Ti<sub>5</sub>GaSb<sub>2</sub> in #140, (101) surface plane, slab thickness = 6.9 Å | HSE (remark: doubtful: it includes the strain energy of another functional's geometry) | surface energy 1.72 J/m2